Compound	Symmetry	Functional	Remark	Formation energy per atom [eV atom⁻¹]
orthorhombic Ru2AgCu3	Amm2	HSE06	doubtful: it includes the strain energy of another functional's geometry	0.5
MnFe2CoNi2	P4mm	PET-OMat-S (machine-learned potential)	-	0.0